At the DFT-LDA level, CsTlCl3 (Fm-3m) (+1% uniaxial strain along [110]) (remark: doubtful) shows an electron effective mass m* of 0.29 m_e.
According to GGA-PBE, LiBiSn2O6 (R3, no. 146) (at 6 GPa) has an electron effective mass m* of 0.93 m_e.
According to r2SCAN meta-GGA, a 2D sheet of HfZr3S8 has an electron effective mass m* of 0.48 m_e.
According to GFN1-xTB (tight binding), TiO2-B (-2% uniaxial strain along [010]) (remark: doubtful) has an electron effective mass m* of 2.41 m_e. In the lab, unstrained TiO2 (anatase, I41/amd) shows an electron mass of 1 m_e (single crystal).